Calculated properties

gaseous Cu(OH)(Me-amd), name: (N,N'-dimethylacetamidinato)(hydroxo)copper | r²SCAN-D4//ωB97X-D3(BJ) (remark: not checked against measurements; a ground state's spin is unsure) | adiabatic ionisation energy: 7.23 eV
gaseous Mo(C4H6)(CO)4, name: (butadiene)tetracarbonylmolybdenum | ωB97M-V//ωB97X-D3(BJ) (remark: not checked against measurements; far from the other functionals) | adiabatic ionisation energy: 7.16 eV
gaseous AlO2, name: aluminium dioxide | r²SCAN-D4//ωB97X-D3(BJ) (remark: not checked against measurements; a ground state's spin is unsure) | adiabatic IE with rearrangement upon ionization: 10.15 eV
gaseous Ga(NEt2), name: (diethylamido)gallium | B2GP-PLYP-D3(BJ)//ωB97X-D3(BJ) (remark: not checked against measurements) | adiabatic ionisation energy: 7.26 eV
gaseous c-C6H12, name: cyclohexane | r²SCAN-D4//ωB97X-D3(BJ) | adiabatic ionisation energy: 9.24 eV
gaseous PCl2(NHtBu), name: (tert-butylamino)dichlorophosphine | r²SCAN-D4//ωB97X-D3(BJ) (remark: not checked against measurements; the ion is at best metastable) | adiabatic ionisation energy: 8.30 eV
gaseous InH(iPr), name: hydrido(isopropyl)indium | ωB97M-V//ωB97X-D3(BJ) (remark: not checked against measurements) | adiabatic ionisation energy: 6.05 eV
gaseous CH2FCH=CH2, name: 3-fluoropropene | r²SCAN-D4//ωB97X-D3(BJ) | adiabatic ionisation energy: 9.62 eV
gaseous CH2CHCCH2 | ωB97M-V//ωB97X-D3(BJ) (remark: not checked against measurements) | adiabatic ionisation energy: 7.41 eV
gaseous GaHMe2, name: hydridodimethylgallium | ωB97M-V//ωB97X-D3(BJ) (remark: not checked against measurements) | adiabatic ionisation energy: 8.92 eV
gaseous Mo(CO)2(N2), name: dicarbonyl(dinitrogen)molybdenum | B2GP-PLYP-D3(BJ)//ωB97X-D3(BJ) (remark: not checked against measurements; a ground state's spin is unsure) | adiabatic ionisation energy: 7.78 eV
gaseous Fe(CO)2, name: dicarbonyliron | CCSD(T)//ωB97X-D3(BJ) (remark: a large triples correction; spin-contaminated) | adiabatic ionisation energy: 6.65 eV
gaseous WCl2(OH), name: dichloro(hydroxo)tungsten | ωB97M-V//ωB97X-D3(BJ) (remark: not checked against measurements; a ground state's spin is unsure) | adiabatic ionisation energy: 7.70 eV | adiabatic EA: 1.26 eV | VDE of the anion: 1.37 eV
gaseous BCl(OSiMe3), name: chloro(trimethylsiloxo)boron | ωB97M-V//ωB97X-D3(BJ) (remark: not checked against measurements) | adiabatic ionisation energy: 5.77 eV
gaseous GaH2I, name: dihydridoiodogallium | r²SCAN-D4//ωB97X-D3(BJ) (remark: not checked against measurements) | adiabatic ionisation energy: 9.27 eV | adiabatic EA: 1.07 eV
gaseous AlCl2(NHMe2), name: dichloro(dimethylamine)aluminium | ωB97M-V//ωB97X-D3(BJ) (remark: not checked against measurements) | adiabatic ionisation energy: 5.73 eV
gaseous CClBrI2, name: bromochlorodiiodomethane | ωB97M-V//ωB97X-D3(BJ) (remark: not checked against measurements) | adiabatic IE with rearrangement upon ionization: 9.19 eV | electron affinity at the fixed neutral geometry: 1.02 eV | adiabatic EA: 1.83 eV | VDE of the anion: 2.80 eV
gaseous PtF3, name: platinum trifluoride | r²SCAN-D4//ωB97X-D3(BJ) (remark: not checked against measurements; a ground state's spin is unsure) | adiabatic ionisation energy: 11.19 eV
gaseous ZrCl(OMe), name: chloro(methoxo)zirconium | B2GP-PLYP-D3(BJ)//ωB97X-D3(BJ) (remark: not checked against measurements; a ground state's spin is unsure) | adiabatic ionisation energy: 6.41 eV | electron affinity at the fixed neutral geometry: 0.86 eV | adiabatic EA: 1.05 eV
gaseous CBrI3, name: bromotriiodomethane | B2GP-PLYP-D3(BJ)//ωB97X-D3(BJ) (remark: not checked against measurements) | adiabatic IE with rearrangement upon ionization: 8.95 eV | electron affinity at the fixed neutral geometry: 1.44 eV | adiabatic EA: 1.95 eV | VDE of the anion: 2.57 eV
gaseous IrBr2, name: iridium dibromide | PBE0-D3(BJ)//ωB97X-D3(BJ) (remark: not checked against measurements; a ground state's spin is unsure) | adiabatic ionisation energy: 9.44 eV
gaseous TiFCl, name: chlorofluorotitanium | CCSD(T)//ωB97X-D3(BJ) (remark: not checked against measurements) | adiabatic ionisation energy: 7.97 eV
gaseous GaCl2(NEtMe), name: dichloro(ethylmethylamido)gallium | PBE0-D3(BJ)//ωB97X-D3(BJ) (remark: not checked against measurements) | adiabatic ionisation energy: 8.11 eV | adiabatic EA: 1.21 eV | VDE of the anion: 2.29 eV
gaseous NHF2, name: difluoroamine | B2GP-PLYP-D3(BJ)//ωB97X-D3(BJ) (remark: not checked against measurements) | adiabatic ionisation energy: 11.15 eV | adiabatic EA (anion relaxes to weakly associated fragments): 2.00 eV | vertical detachment energy (VDE) of the anion as a loosely bound fragment complex: 4.43 eV